Q: What does PET-OMATPES, in a cluster expansion on structures that the potential relaxed and DFT didn't give for cubic MnCoRhSi [F$\bar{4}$3m, no. 216] (pair: Co Rh)?
A: The antisite fraction at 1000 K from an MLIP-based cluster expansion is 50 % and the E$_{ord}$ (MLIP-CE) is -12 meV per atom.